DFT results

* InGaZnO4 (amorphous, low density, 5.24 g/cm³), O atom (bonded to 1 In, 1 Ga and 1 Zn; 3.40 Å from the defect) at an O vacancy holding one H (charge -1; as H on metal; the missing O was bonded to 2 In and 1 Zn; nearest metals In at 1.6 Å, In at 1.8 Å, Zn at 2.2 Å, Zn at 2.6 Å and In at 3.4 Å): LAK on r2SCAN geometries (remark: such values missed their lab check; a learned potential made the glass; metals trap two of the electrons, and in HSE06 such forms are almost never as stable as charge +1) ¹⁷O quadrupole coupling constant (C_Q) -4.07 MHz